Calculated properties

Task: estimate the LAK result for a neutral Hf-on-Sn antisite (site 1 of 2) in HfZrSn2S8 (I-4m2) (24-atom cell).
Answer: theoretical largest spacing between adjacent energy levels near the Fermi level 2.097 eV and theoretical electronic gap between occupied and empty levels 2.097 eV

Q: What does optB88-vdW give for HfTi2N3 (P-1)?
A: The electronic density of states near the Fermi level (within about 0.4 eV) is 0.422 states/eV per atom.

Task: estimate the PBEsol result for the (1 1 0) face of SrPbSe2 (P4/mmm) (12.3 Å thick layer).
Answer: electron affinity (EA) 3.0 eV

Q: What does PBEsol give for the (1 1 1) face of Hf2Co6B (Fm-3m) (12.9 Å thick layer)?
A: The net magnetization is 0.3 μB/atom.